| Crystal | Symmetry | Case | Method | Result |
|---|---|---|---|---|
| RbTiIO6 | P312 | - | DFT-r2SCAN | calculated EP at the smallest direct gap 0.04 eV |
| CsAuO2 | Cmcm, No. 63 | - | r2SCAN+rVV10 | calculated EP at the smallest direct gap 0.00 eV; calculated offset of the absorption edge above Eg 0.96 eV |
| Rb2Li2TiTe4 | P42/mcm | gap: HSE06, wavelength: 589, thickness: 500 | r2SCAN+rVV10 | calculated EP at the smallest direct gap 0.00 eV |
| rock-salt BaS | - | - | r2SCAN+rVV10 | calculated EP at the smallest direct gap 2.24 eV |
| NaCuIn2O4 | P-3m1, No. 164 | - | DFT-r2SCAN | calculated EP at the smallest direct gap 0.00 eV |
| vacancy-ordered double perovskite K2SnBr6 | Fm-3m, No. 225 | - | DFT-r2SCAN | calculated EP at the smallest direct gap 0.00 eV |
| BeSn2OF4 | P-1, No. 2 | - | r2SCAN+rVV10 | calculated EP at the smallest direct gap 0.96 eV |
| chalcopyrite CdGeP2 | I-42d, No. 122 | gap: HSE06, wavelength: 589, thickness: 500 | DFT-r2SCAN | calculated EP at the smallest direct gap 4.37 eV |
| AsTeI | P-3m1, No. 164 | - | r2SCAN+rVV10 | calculated EP at the smallest direct gap 0.52 eV |
| CsMoAsO6 | Ima2, No. 46 | - | DFT-r2SCAN | calculated EP at the smallest direct gap 0.29 eV |
| GeNb2O6 | Cc, No. 9 | - | DFT-r2SCAN | calculated EP at the smallest direct gap 0.00 eV |
| rhombohedral BaTiO3 | R3m | - | DFT-r2SCAN | calculated EP at the smallest direct gap 0.29 eV |
| NaAsTe2 | Cc | - | r2SCAN+rVV10 | calculated EP at the smallest direct gap 0.46 eV; calculated offset of the absorption edge above Eg 0.41 eV |
| AgMoO2(AsO4) | Pbca, No. 61 | - | DFT-r2SCAN | calculated EP at the smallest direct gap 0.01 eV |
| AlTiO3I | R-3, No. 148 | - | DFT-r2SCAN | calculated EP at the smallest direct gap 0.08 eV |
| K2Mg2TeO6 | C2/m, No. 12 | - | DFT-r2SCAN | calculated EP at the smallest direct gap 0.00 eV |
| K3NbS4 | I-43m, No. 217 | - | r2SCAN+D3 | calculated EP at the smallest direct gap 1.39 eV |
| Cs3In5Ga4 | I-4m2 | - | DFT-r2SCAN | calculated EP at the smallest direct gap 1.90 eV; calculated offset of the absorption edge above Eg 0.20 eV |
| K2SnI4 | C2/m | gap: HSE06, wavelength: 589, thickness: 500 | DFT-r2SCAN | calculated EP at the smallest direct gap 1.25 eV |
| HgSiSe3 | P42/mnm, No. 136 | - | r2SCAN+rVV10 | calculated EP at the smallest direct gap 4.93 eV; calculated offset of the absorption edge above Eg 0.29 eV |
| AlSi3As | Cc | - | r2SCAN+rVV10 | calculated EP at the smallest direct gap 0.32 eV; calculated offset of the absorption edge above Eg 0.73 eV |
| Hg2Mo2O7 | P-1, No. 2 | - | DFT-r2SCAN | calculated EP at the smallest direct gap 0.32 eV |
| Li3YBi2S6 | P-3m1, No. 164 | - | r2SCAN+D4 | calculated EP at the smallest direct gap 0.57 eV; calculated offset of the absorption edge above Eg 0.53 eV |
| KMoAsO6 | P312, No. 149 | gap: G0W0, wavelength: 589, thickness: 500 | DFT-r2SCAN | calculated EP at the smallest direct gap 0.01 eV |